r2SCAN run on VCr7 in Pm-3 finished: electronic DOS in a window of about ±0.4 eV centered on the Fermi energy = 0.788 states/eV per atom, largest normal-mode wavenumber at the simulation cell's Brillouin-zone center = 348.6 cm⁻¹, alloy formation energy referenced to the Pm-3n phases of chromium and vanadium = 8.933 meV/atom
PBEsol run on orthorhombic PtNb4 in Fmmm, no. 69 finished: electronic DOS in a window of about ±0.4 eV centered on the Fermi energy = 0.996 states/eV per atom, largest normal-mode wavenumber at the simulation cell's Brillouin-zone center = 237.2 cm⁻¹
PBEsol run on monoclinic Au3Ni in C2/m, no. 12 finished: electronic DOS in a window of about ±0.4 eV centered on the Fermi energy = 0.860 states/eV per atom, largest normal-mode wavenumber at the simulation cell's Brillouin-zone center = 244.5 cm⁻¹
r2SCAN+rVV10 run on tetragonal Sc4InY3Te4 in I4mm, no. 107 finished: electronic DOS in a window of about ±0.4 eV centered on the Fermi energy = 0.847 states/eV per atom